First-principles data

With DFT (r2SCAN), we obtain for polar orthorhombic Hf0.5Zr0.5O2 (space group 29) with cation-site In at 18.8% and compensating O vacancies on 4.69% of the O sublattice (stress-free, one quasi-random Hf13Zr13In6O61 cell, single domain, axis 1 the long one and 3 along the polarization as counted from fluorite) (remark: not checked against measurements; the polar phase is strongly distorted; a more distorted form of the stress-free polar phase is lower) a C44 of 63 GPa, a C55 of 55 GPa and a C66 of 79 GPa. With r²SCAN+rVV10, we obtain for Pca21-phase HfO2 doped with 6.25% Al and 3.12% Ce (cation-site basis) and containing 1.56% compensating O vacancies (O-site basis) (stress-free, one quasi-random Hf29Al2CeO63 cell, single domain, axis 1 the long one and 3 along the polarization as counted from fluorite) (remark: not checked against measurements) a C44 of 88 GPa, a C55 of 74 GPa and a C66 of 118 GPa. With DFT (LDA), we obtain for polar orthorhombic Hf0.5Zr0.5O2 (space group 29) with cation-site La at 12.5% and compensating O vacancies on 3.12% of the O sublattice ((001) film at +2% biaxial strain, one quasi-random Hf14Zr14La4O62 cell, single domain, axis 1 the long one and 3 along the polarization as counted from fluorite) (remark: not checked against measurements; the polar phase is strongly distorted) a C44 of 70 GPa, a C55 of 49 GPa and a C66 of 66 GPa. With hybrid DFT (HSE06), we obtain for polar orthorhombic ZrO2 (space group 29) with cation-site Lu at 12.5% and compensating O vacancies on 3.12% of the O sublattice (stress-free, one quasi-random Zr28Lu4O62 cell, single domain, axis 1 the long one and 3 along the polarization as counted from fluorite) (remark: not checked against measurements; the polar phase is strongly distorted) a C44 of 58 GPa, a C55 of 58 GPa and a C66 of 93 GPa. With DFT (r2SCAN), we obtain for polar orthorhombic Hf0.5Zr0.5O2 (space group 29) with cation-site Al at 6.25% and compensating O vacancies on 1.56% of the O sublattice ((001) film at -1% biaxial strain, one quasi-random Hf15Zr15Al2O63 cell, single domain, axis 1 the long one and 3 along the polarization as counted from fluorite) (remark: not checked against measurements) a C44 of 70 GPa, a C55 of 61 GPa and a C66 of 106 GPa. With DFT (r2SCAN), we obtain for polar orthorhombic HfO2 (space group 29) with cation-site Gd at 6.25% and compensating O vacancies on 1.56% of the O sublattice ((001) film at -1% biaxial strain, one quasi-random Hf30Gd2O63 cell, single domain, axis 1 the long one and 3 along the polarization as counted from fluorite) (remark: not checked against measurements) a C44 of 92 GPa, a C55 of 87 GPa and a C66 of 128 GPa. Calculations on polar orthorhombic ZrO2 (space group 29) with cation-site Mn at 9.38% and compensating O vacancies on 4.69% of the O sublattice (stress-free, one quasi-random Zr29Mn3O61 cell, single domain, axis 1 the long one and 3 along the polarization as counted from fluorite) with DFT (LDA) (remark: not checked against measurements; a more distorted form of the stress-free polar phase is lower) yield a C44 of 56 GPa, a C55 of 68 GPa and a C66 of 82 GPa. With hybrid DFT (HSE06), we obtain for polar orthorhombic ZrO2 (space group 29) with cation-site Y at 6.25% and compensating O vacancies on 1.56% of the O sublattice (stress-free, one quasi-random Zr30Y2O63 cell, single domain, axis 1 the long one and 3 along the polarization as counted from fluorite) (remark: not checked against measurements) a C44 of 83 GPa, a C55 of 70 GPa and a C66 of 107 GPa. Calculations on the polar o-phase of Hf0.5Zr0.5O2 (Pca2₁) ((111) film at -3% biaxial strain, one quasi-random Hf16Zr16O64 cell, single domain, axis 1 the long one and 3 along the polarization as counted from fluorite) with DFT (PBEsol) (remark: not checked against measurements) yield a C44 of 89 GPa, a C55 of 100 GPa and a C66 of 139 GPa. With DFT (PBEsol), we obtain for polar orthorhombic ZrO2 (space group 29) with cation-site Mg at 3.12% and compensating O vacancies on 1.56% of the O sublattice ((001) film at +3% biaxial strain, one quasi-random Zr31MgO63 cell, single domain, axis 1 the long one and 3 along the polarization as counted from fluorite) (remark: not checked against measurements) a C44 of 67 GPa, a C55 of 40 GPa and a C66 of 74 GPa. With r²SCAN+rVV10, we obtain for polar orthorhombic ZrO2 (space group 29) with cation-site Be at 6.25% and compensating O vacancies on 3.12% of the O sublattice (stress-free, one quasi-random Zr30Be2O62 cell, single domain, axis 1 the long one and 3 along the polarization as counted from fluorite) (remark: not checked against measurements) a C44 of 72 GPa, a C55 of 72 GPa and a C66 of 103 GPa. Calculations on Pca21-phase HfO2 doped with 12.5% Gd and 6.25% Ti (cation-site basis) and containing 3.12% compensating O vacancies (O-site basis) (stress-free, one quasi-random Hf26Gd4Ti2O62 cell, single domain, axis 1 the long one and 3 along the polarization as counted from fluorite) with r²SCAN+rVV10 (remark: not checked against measurements; the polar phase is strongly distorted) yield a C44 of 79 GPa, a C55 of 71 GPa and a C66 of 92 GPa.